Simulation summary

With DFT-r2SCAN, we obtain for Mn₁₂Ca₂P₇ [#174] a ΔE_f of -0.7 eV per atom.
Calculations on AlHfSi [#63] with DFT-r2SCAN yield an EFG V_zz (Hf) of -7.49 ×10²¹ V/m², a η_Q(Hf) of 0.61, a magnitude of the Hf quadrupole coupling constant of 610 MHz, a highest Hf NQR frequency of 126 MHz, an EFG V_zz (Al) of 0.07 ×10²¹ V/m² and a η_Q(Al) of 0.86.
With DFT-r2SCAN, we obtain for InPt₂CaSi [#129] an optical reflectivity R at 450 nm of 50 %, an optical reflectivity R at 550 nm of 63 %, an optical reflectivity R at 633 nm of 66 % and an optical reflectivity R at 650 nm of 64 %.
With r2SCAN with spin–orbit coupling, we obtain for Ru₂Rb₄OCl₁₀ [#139] a VB spin splitting of 0.00 meV, a valence-band spin-splitting coefficient α of 0.00 eV Å, a conduction-band spin splitting Δ_c of 0.00 meV and a CB spin-splitting coefficient α of 0.00 eV Å.
With DFT-r2SCAN, we obtain for tin-119 Mössbauer spectra of Sn₄V₆YGe₂ [#191] an average Mössbauer isomer shift (IS) referenced to CaSnO₃ or SnO₂ of 1.82 mm/s.
With r2SCAN+rVV10, we obtain for Zn₂Ag₂Cl₇ [#12] a m* of holes at 19° from the normal to (001) of 1.9 m_0, a m_h* (∥ b) of 8.1 m_0 and a m_h at 19° to [100] of 9.1 m_0.
Calculations on NbGaBa₄O₈ [#14] with DFT-r2SCAN yield a nearest-neighbour bond length d(Ga–O) of 1.83 Å, a nearest-neighbour bond length d(Nb–O) of 1.90 Å and a nearest-neighbour bond length d(Ba–O) of 2.52 Å.
With DFT-r2SCAN, we obtain for NpBiCeN₂ [#107] a magnitude of the Ce spin magnetic moment with spin-orbit coupling of 0.25 μB, a magnitude of the Np spin magnetic moment with spin-orbit coupling of 2.28 μB and a net spin magnetic moment including spin–orbit interaction of 2.76 μB per formula unit.
Calculations on Re₆Ba₄O₁₉ [#197] with DFT-r2SCAN yield a magnitude of the Re quadrupole coupling constant of 118 MHz and a highest Re NQR frequency of 32.0 MHz.
With r2SCAN+rVV10, we obtain for RbAcSnS3 [P21/m] a m_h* (∥ b) of 0.44 m_0 and a m_h* at 6° from [101] of 15 m_0.
With DFT-r2SCAN, we obtain for Nb₂La₃P₂N₄ [#139] an EFG V_zz (N) of 2.95 ×10²¹ V/m², a η_Q(N) of 0.33, a magnitude of the N quadrupole coupling constant of 1.46 MHz and a highest N NQR frequency of 1.21 MHz.
With DFT-r2SCAN, we obtain for Sc2Mg2Zn [I4/mmm] a mean Bader effective charge Q_B of Sc of 1.18 e, a mean Bader effective charge Q_B of Mg of -0.30 e and a mean Bader effective charge Q_B of Zn of -1.76 e.